Compound	Symmetry	Case	Theory	Remark	Result
Al4Ni2Sc3(11-20) surface	P-6	non-spin-polarized	r²SCAN	-	E_surf 1.70 J m-2
Nb2OF5	I4/mmm	(310) surface	r²SCAN	perhaps lowered by a distortion	E_surf 0.66 J m-2
PtZnSb	F-43m	-	r²SCAN	-	average volume per atom 19.8 Å³ per atom
V2Lu2O7	P-1	-	r²SCAN+U	-	average volume per atom 13.9 Å³ per atom